| crystal | symmetry | theory | result |
|---|---|---|---|
| monoclinic BaLa2IrO8 | P2/m | DFT-r2SCAN | nearest neighbours (O–O) 1.46 Å; nearest neighbours (Ir–O) 1.93 Å; nearest neighbours (La–O) 2.49 Å; nearest neighbours (Ba–O) 2.77 Å |
| NH4Li(H2PO4)2 | P21/c | r2SCAN+rVV10 | nearest neighbours (O–H) 0.99 Å; nearest neighbours (N–H) 1.02 Å; nearest neighbours (P–O) 1.51 Å; nearest neighbours (Li–O) 1.91 Å |
| tetragonal Cs3Ge2Cl7 | I4/mmm | r2SCAN+rVV10 | nearest neighbours (Ge–Cl) 2.61 Å; nearest neighbours (Cs–Cl) 3.44 Å |
| orthorhombic NiFeY | Imma | DFT-r2SCAN | nearest neighbours (Fe–Fe) 2.49 Å; nearest neighbours (Fe–Ni) 2.58 Å; nearest neighbours (Y–Ni) 2.96 Å |
| orthorhombic Ir3Y2Ge5 | Ibam | DFT-r2SCAN | nearest neighbours (Ir–Ge) 2.37 Å; nearest neighbours (Y–Ge) 2.96 Å |
| monoclinic IrInCa2O6 | P2_1/c | DFT-r2SCAN | nearest neighbours (Ir–O) 1.92 Å; nearest neighbours (In–O) 2.14 Å; nearest neighbours (Ca–O) 2.30 Å |
| orthorhombic RbNbO9S2 | Pnma | DFT-r2SCAN | nearest neighbours (S–O) 1.43 Å; nearest neighbours (Nb–O) 1.69 Å; nearest neighbours (Rb–O) 2.77 Å |
| monoclinic Zr2OS3 | C2/m | DFT-r2SCAN | nearest neighbours (Zr–O) 2.15 Å; nearest neighbours (Zr–S) 2.53 Å |
| RbCoRhCl6 | C2 | r2SCAN+U+rVV10 | nearest neighbours (Rh–Cl) 2.35 Å; nearest neighbours (Co–Cl) 2.44 Å; nearest neighbours (Rb–Cl) 3.22 Å |
| tetragonal InAu6Mn | P4/mmm | DFT-r2SCAN | nearest neighbours (Au–Au) 2.87 Å; nearest neighbours (Mn–Au) 2.87 Å; nearest neighbours (Au–In) 2.94 Å |
| rhombohedral Am3O3S | R-3 | DFT-r2SCAN | nearest neighbours (Am–O) 2.32 Å; nearest neighbours (Am–S) 2.95 Å |
| hexagonal In2Zn2O5 | P6_3/mmc | DFT-r2SCAN | nearest neighbours (Zn–O) 1.96 Å; nearest neighbours (In–O) 1.98 Å |
| orthorhombic CuLaSrSi3 | Fmmm | DFT-r2SCAN | nearest neighbours (Cu–Si) 2.33 Å; nearest neighbours (La–Si) 3.23 Å; nearest neighbours (Sr–Cu) 3.27 Å |
| orthorhombic Pt3La2Sb | Fmmm | DFT-r2SCAN | nearest neighbours (Pt–Pt) 2.61 Å; nearest neighbours (Pt–Sb) 2.63 Å; nearest neighbours (La–Pt) 3.23 Å |
| ZrTi2Cu2Zn2 | C2/m | DFT-r2SCAN | nearest neighbours (Cu–Cu) 2.40 Å; nearest neighbours (Cu–Zn) 2.54 Å; nearest neighbours (Ti–Cu) 2.55 Å; nearest neighbours (Zr–Cu) 2.68 Å |
| hexagonal PuTlS2 | P6_3/mmc | r2SCAN+rVV10 | nearest neighbours (Pu–S) 2.80 Å; nearest neighbours (Tl–S) 3.24 Å |